Simulation summary

r²SCAN gives Cs2TlAlCl6 (Fm-3m) a Poisson's ratio (Hill average) of 0.322, a longitudinal speed of sound in a polycrystal of 3.072 km/s, a transverse speed of sound in a polycrystal of 1.575 km/s and an elastic Debye temperature of 167.1 K. r²SCAN predicts that Rb3CrH6 (Fm-3m) has a Poisson's ratio (Hill average) of 0.247, a longitudinal speed of sound in a polycrystal of 3.688 km/s, a transverse speed of sound in a polycrystal of 2.137 km/s and an elastic Debye temperature of 273.5 K. GGA-PBEsol gives alpha-Sn (Fd-3m) a Poisson's ratio (Hill average) of 0.279, a Vickers hardness (empirical estimate) of 3.259 GPa, a longitudinal speed of sound in a polycrystal of 3.534 km/s, a transverse speed of sound in a polycrystal of 1.957 km/s and an elastic Debye temperature of 198.5 K. When it is measured, the Debye temperature is 210 K (gray, calorimetric, low-temperature limit). When Sn (I41/amd) is measured, the Poisson's ratio is 0.34 (polycrystal, rolled) and the transverse speed of sound is 1.67 km/s (298 K). When Sn (body-centred tetragonal, I41/amd) is measured, the Knoop hardness is 7 kgf/mm². When Sn (phase not stated) is measured, the longitudinal speed of sound is 3.32 km/s (bulk (plate) velocity). r²SCAN gives Ti3NbN (Pm-3m) a Poisson's ratio (Hill average) of 0.293, a longitudinal speed of sound in a polycrystal of 7.193 km/s, a transverse speed of sound in a polycrystal of 3.892 km/s and an elastic Debye temperature of 529.9 K.